First-principles data

[r2SCAN, from the Fermi surface] Hf5H3 [No. 166]: mean free-carrier plasma frequency ωpl = 3.35 eV
[r2SCAN] NaOs3O9 [P4/mmm]: maximum local magnetic moment = 0.46 μB, μ_0M_s = 0.00 T, magnitude of the spin polarisation of the Fermi-level density of states = 0.0 %, E(lowest non-FM order) − E(FM) = -22 meV per magnetic atom
[r2SCAN+rVV10] wurtz-stannite Li2CdGeO4: crystal density = 4.77 g/cm^3, energy of cohesion = 4.47 eV atom⁻¹
[r2SCAN] CaMgGe [Pnma]: electronic part of the relative permittivity at the r²SCAN level = 15.85
[r2SCAN] Cs2RbCl2 [No. 166]: transparency bandwidth above the lowest plasmon energy = 5.35 eV, width of the photon-energy range with indefinite permittivity = 0.85 eV, C*ab = 23, CIELAB L* = 22, a* value = -21, CIE b* = 7
[optB86b-vdW] CHAsO [No. 31]: V/N = 10.6 Å^3/atom
[r2SCAN] La4Bi2O6(SO4)Se2 [P1]: calculated bandgap energy = 0.98 eV
[r2SCAN+rVV10] SrBeSbH [No. 156]: total magnetic moment per atom = 0.00 μ_B/atom
[r2SCAN] Sc2Fe3Si5 [No. 128] (remark: the magnetic order is undecided): maximum local magnetic moment = 0.43 μB, μ_0M_s = 0.00 T, magnitude of the spin polarisation of the Fermi-level density of states = 0.0 %, E(lowest non-FM order) − E(FM) = -4 meV per magnetic atom
[r2SCAN] CaHo3Ni4B16 [I4mm]: electrical resistivity at 300 K = 38.2 μΩ cm
[r2SCAN, from the optical spectrum] CaPd2Cd2 [No. 139]: ωp,intra = 5.39 eV
[r2SCAN, from the optical spectrum] BaSrNb2O6 [P4/mmm]: ωp,intra = 4.68 eV
[r2SCAN, for the best-conducting or the mean polarisation] In2TaMoS4 [No. 187]: lowest plasmon energy ħω_p (highest-conductivity or averaged polarization) = 9.48 eV
[a calculation of effective masses (r2SCAN on HSE06's structure, without spin-orbit coupling)] Rb2Pb2O3 [No. 166]: m*e along the lightest axis = 0.42 m0, electron effective mass in the heaviest direction = 0.61 m0, electron effective mass for density of states calculations = 0.81 m0, vertical energy gap from the conduction band edge to the next band up = 0.00 eV, minimum energy separation to the next conduction band for states near the CBM = 0.00 eV, average hole effective mass = 0.38 m0
[PBE] Zr6PdSb2 [No. 189]: total magnetic moment per atom = 0.00 μ_B/atom
[HSE06] manganese(III) chloride [No. 144]: calculated bandgap energy = 1.61 eV